Simulation summary

| crystal | space group | case | functional | remark | result | lab value |
|---|---|---|---|---|---|---|
| InGaAlAs3 | P3m1 | - | DFT (PBEsol) | - | GH 34.97 GPa; E_VRH 88.86 GPa; elastic stiffness constant C11 116.0 GPa; elastic stiffness constant C12 40.15 GPa; elastic stiffness constant C13 34.79 GPa | - |
| Cu2InScO4 | P-3m1 | - | MACE-MPA-0 (machine-learned potential) | without LO-TO splitting | maximum zone-center phonon frequency (no LO-TO splitting) 679 cm-1 | - |
| full-Heusler NbFe2Al | - | - | MACE-MPA-0 (machine-learned potential) | - | formation energy per atom -0.37 eV/atom | - |
| ordered In0.5Ga0.5S | P-3m1 | at the lattice parameters of InGaSe2 | PBE+D3(BJ) | - | harmonic average of the effective mass of holes over crystal directions 0.536 m0 | - |
| KLaTi2O6 | Amm2 | +3.6% shear deformation between [001] and [100] | DFT (PBEsol) | doubtful | harmonic average of the effective mass of holes over crystal directions 1.266 m0 | - |
| Ti5C2N3 | C2/m | (001) plane strained biaxially by +1.5% | DFT (PBEsol) | - | mean density of states in a window of roughly ±0.2 eV centred on EF 0.347 states/eV per atom; strain energy 7.775 meV per atom; average in-plane normal stress (+ tensile, − compressive) 9.194 GPa | - |
| NaBiZr2O6 | P4/mmm | - | SevenNet-l3i5 (machine-learned potential) | - | formation energy per atom -2.42 eV/atom | - |
| zinc-blende gallium arsenide | - | (001) plane strained biaxially by +1.5% | DFT (PBE) | - | strain energy 3.462 meV per atom; average in-plane normal stress (+ tensile, − compressive) 1.412 GPa | - |
| Na2TaNbO6 | R3 | +3% biaxial strain in the (0001) plane, other dimensions held | HSE06@PBE | - | computed band gap 4.52 eV | - |
| ZnTe | F-43m | +1.5% biaxial strain in the (110) plane, other dimensions held | HSE06@PBE | - | computed direct gap Eg,dir 1.999 eV | unstrained ZnTe (zincblende, F-43m): band gap 2.28 eV (300 K) |
| ordered AgTa0.5Nb0.5O3 | R3 | (11-20) plane strained biaxially by +0.8% | DFT (PBEsol) | - | electron effective mass 0.61 m0 | - |
| TiWSi4 | F222 | - | MS2 | - | mean density of states in a window of roughly ±0.2 eV centred on EF 0.289 states/eV per atom | - |